## ZnSiPSb (Cc), +1.5% biaxial strain in the (001) plane
r²SCAN results
remark: without LO-TO splitting
highest optical phonon frequency at Γ: 450 cm-1

## Nb2Si6W (C222), on the lattice of V2WSi6
r²SCAN results
DOS near EF (about ±0.2 eV): 0.294 states/eV per atom

## YAlO3 (Pnma), -2.4% biaxial strain in the (001) plane, other dimensions held
HSE06 results
calculated lowest direct bandgap: 7.243 eV

## SrZnCdF6 (P312)
GLLB-SC results
remark: doubtful
harmonic mean of the directional hole effective masses: 6.625 mₑ

## Al6As5P (C222)
r²SCAN results
CBM effective mass: 0.31 mₑ

## NiPdPt8 (P4/m), +1.6% biaxial strain in the (001) plane
EAM (force field) results
volume per atom: 14.7 Å³/atom

## Cd2Mg2STe3 (Pmm2)
rVV10+SOC results
harmonic mean of the directional hole effective masses: 0.234 mₑ
G_VRH: 13.01 GPa
Young's modulus E in the Hill approximation: 35.13 GPa
ν_VRH: 0.350
polycrystalline longitudinal sound velocity: 3.567 km/s

## NbNi2Si2 (Fmmm)
rMS-RPBEl results
volume per atom: 12.8 Å³/atom